Relaxed structures from a DFT study of a free-standing 1.89 nm thick (001) film of Pt2Si (I4/mmm); 13 atomic layers, both faces Si-terminated

They can include metastable forms, forms that only their symmetry keeps from distorting, and reference structures, such as a clean host or a free molecule. Many lattices were held, and may come from another functional.

A film (12 Pt and 7 Si atoms), relaxed in PBEsol:
19
Lattice="3.9467 0 0 0 3.9467 0 0 0 32.9" pbc="T T F"
Si 0 0 7.602
Pt 1.973 0 9.008
Pt 0 1.973 9.008
Si 1.973 1.973 10.509
Pt 1.973 0 12.01
Pt 0 1.973 12.01
Si 0 0 13.488
Pt 1.973 0 14.974
Pt 0 1.973 14.974
Si 1.973 1.973 16.45
Pt 1.973 0 17.926
Pt 0 1.973 17.926
Si 0 0 19.412
Pt 1.973 0 20.89
Pt 0 1.973 20.89
Si 1.973 1.973 22.391
Pt 1.973 0 23.892
Pt 0 1.973 23.892
Si 0 0 25.298

A film (12 Pt and 7 Si atoms), relaxed in r2SCAN:
19
Lattice="3.9467 0 0 0 3.9467 0 0 0 32.9" pbc="T T F"
Si 0 0 7.559
Pt 1.973 0 8.961
Pt 0 1.973 8.961
Si 1.973 1.973 10.472
Pt 1.973 0 11.983
Pt 0 1.973 11.983
Si 0 0 13.47
Pt 1.973 0 14.965
Pt 0 1.973 14.965
Si 1.973 1.973 16.45
Pt 1.973 0 17.935
Pt 0 1.973 17.935
Si 0 0 19.43
Pt 1.973 0 20.917
Pt 0 1.973 20.917
Si 1.973 1.973 22.428
Pt 1.973 0 23.939
Pt 0 1.973 23.939
Si 0 0 25.341
